MoCl5* + SiCl3* -> MoCl4* + SiCl4* on Si-terminated Mo3Si (110)
functional: harmonic transition-state theory on rev-vdW-DF2
remark: this method missed its lab check on barriers
log10(kf/s⁻¹) at 200 °C, per site at unit coverages: 5.2
log10(kf/s⁻¹) at 300 °C, per site at unit coverages: 6.8
log10(kf/s⁻¹) at 400 °C, per site at unit coverages: 7.8

elementary step CH_ads → C_ads + H_ads at the Si-terminated NbSi2(10-12) surface
functional: harmonic transition-state theory on RPBE//rev-vdW-DF2
log10 k_fwd (s⁻¹) at 200 °C: -3.0
log10 k_fwd (s⁻¹) at 300 °C: -0.1
log10 k_fwd (s⁻¹) at 400 °C: 1.9
log₁₀(k_−1/s⁻¹), reverse step, per site with θ = 1 for each reacting adsorbate, T = 300 °C: 5.2

the reaction Rh(EtCp)(cod)* + H* → Rh(cod)* + EtCpH* on Rh(111), EtCpH: 1-ethylcyclopentadiene, cod: 1,5-cyclooctadiene
functional: harmonic transition-state theory on rev-vdW-DF2
remark: this method missed its lab check on barriers; only an estimate, as no saddle converged; further bonds break past the saddle
log10(kf/s⁻¹) at 200 °C, per site at unit coverages: 3.0
log10(kf/s⁻¹) at 300 °C, per site at unit coverages: 4.6
log10(kf/s⁻¹) at 400 °C, per site at unit coverages: 5.8
log₁₀(k_−1/s⁻¹), reverse step, per site with θ = 1 for each reacting adsorbate, T = 300 °C: -7.4

SiH2Cl2* dissociation to SiHCl2* + H* at the (111) surface of molybdenum
functional: harmonic transition-state theory on optB88-vdW//rev-vdW-DF2
remark: the same calculation in rev-vdW-DF2 missed its lab check on barriers; it probably has a faster way to split
log10 k_fwd (s⁻¹) at 200 °C: 12.7
log10 k_fwd (s⁻¹) at 300 °C: 12.8
log10 k_fwd (s⁻¹) at 400 °C: 12.8
log₁₀(k_−1/s⁻¹), reverse step, per site with θ = 1 for each reacting adsorbate, T = 300 °C: 5.1
log10 of the reactive sticking coefficient at 300 °C: 0.0

CH2CHCHCH2* + O* → CH2CHCCH2* + OH* on Ir(111)
functional: harmonic transition-state theory on optB88-vdW//rev-vdW-DF2
remark: the same calculation in rev-vdW-DF2 missed its lab check on barriers; a lower path, on which other bonds change too, may exist
log10(kf/s⁻¹) at 200 °C, per site at unit coverages: -2.9
log10(kf/s⁻¹) at 300 °C, per site at unit coverages: -0.1
log10(kf/s⁻¹) at 400 °C, per site at unit coverages: 1.9
log₁₀(k_−1/s⁻¹), reverse step, per site with θ = 1 for each reacting adsorbate, T = 300 °C: -0.6

the reaction BH3* + Cl* → BH2* + HCl* on Ru(0001)
functional: harmonic transition-state theory on optB88-vdW//rev-vdW-DF2
remark: the same calculation in rev-vdW-DF2 missed its lab check on barriers; no saddle, and the path may rise further
log10(kf/s⁻¹) at 200 °C, per site at unit coverages: -6.6
log10(kf/s⁻¹) at 300 °C, per site at unit coverages: -2.8
log10(kf/s⁻¹) at 400 °C, per site at unit coverages: 0.0
log₁₀(k_−1/s⁻¹), reverse step, per site with θ = 1 for each reacting adsorbate, T = 300 °C: 12.8

the reaction AlHF* → AlF* + H* on Al-terminated Al3Ti(110)
functional: harmonic transition-state theory on rev-vdW-DF2
remark: this method missed its lab check on barriers
log10 k_fwd (s⁻¹) at 200 °C: 9.4
log10 k_fwd (s⁻¹) at 300 °C: 10.2
log10 k_fwd (s⁻¹) at 400 °C: 10.7
log₁₀(k_−1/s⁻¹), reverse step, per site with θ = 1 for each reacting adsorbate, T = 300 °C: 10.9

dissociation of adsorbed AlFI3 into adsorbed AlFI2 and I on the Al/Rh-terminated RhAl(110) surface
functional: harmonic transition-state theory on RPBE//rev-vdW-DF2
remark: an adsorbate has partly split; the barrier may be too low, as DFT didn't follow the whole path
log10 k_fwd (s⁻¹) at 200 °C: 10.9
log10 k_fwd (s⁻¹) at 300 °C: 11.2
log10 k_fwd (s⁻¹) at 400 °C: 11.4

the reaction CH3CCH2* → CH2CCH2* + H* on Al-terminated RuAl(100)
functional: harmonic transition-state theory on rev-vdW-DF2
remark: this method missed its lab check on barriers
log10 k_fwd (s⁻¹) at 200 °C: 0.4
log10 k_fwd (s⁻¹) at 300 °C: 2.4
log10 k_fwd (s⁻¹) at 400 °C: 3.8
log₁₀(k_−1/s⁻¹), reverse step, per site with θ = 1 for each reacting adsorbate, T = 300 °C: 3.4

elementary step SiHCH3* → CH3* + SiH* on NiSi(111) with mixed Ni/Si termination
functional: harmonic transition-state theory on optB88-vdW//rev-vdW-DF2
remark: the same calculation in rev-vdW-DF2 missed its lab check on barriers
log10 k_fwd (s⁻¹) at 200 °C: 1.1
log10 k_fwd (s⁻¹) at 300 °C: 3.1
log10 k_fwd (s⁻¹) at 400 °C: 4.4
log₁₀(k_−1/s⁻¹), reverse step, per site with θ = 1 for each reacting adsorbate, T = 300 °C: -3.9

Cp-to-CHCHCHCHCH conversion on Co(0001) (both species adsorbed)
functional: harmonic transition-state theory on optB88-vdW//rev-vdW-DF2
remark: the same calculation in rev-vdW-DF2 missed its lab check on barriers
log10 k_fwd (s⁻¹) at 200 °C: 4.1
log10 k_fwd (s⁻¹) at 300 °C: 5.6
log10 k_fwd (s⁻¹) at 400 °C: 6.6
log10 kr (s⁻¹) for the reverse reaction at 300 °C: 8.5

surface reaction SiH2Cl(a) → SiHCl(a) + H(a) on the Si termination of TiSi(210) (unit cell axes b < c < a)
functional: harmonic transition-state theory on rev-vdW-DF2
remark: this method missed its lab check on barriers
log10 k_fwd (s⁻¹) at 200 °C: 10.3
log10 k_fwd (s⁻¹) at 300 °C: 10.8
log10 k_fwd (s⁻¹) at 400 °C: 11.2
log₁₀(k_−1/s⁻¹), reverse step, per site with θ = 1 for each reacting adsorbate, T = 300 °C: 11.3